First-principles data

WC gives the (100) surface of Ru2CoCuAl2 [Cmmm] (6.2 Å film) a work function of 4.63 eV.

r2SCAN+SOC gives HfZr3N4 [Imm2] a density of states N(E) averaged over approximately EF ± 0.4 eV of 0.249 states/eV per atom.

DFT (PBEsol) predicts that Cd4Zn2Te5S [P1] has a calculated energy band gap of 0.67 eV.

PW91 gives hafnium(III) nitride [P63/mmc] (under -3% of biaxial strain in the (0001) plane) a density of states N(E) averaged over approximately EF ± 0.4 eV of 0.276 states/eV per atom.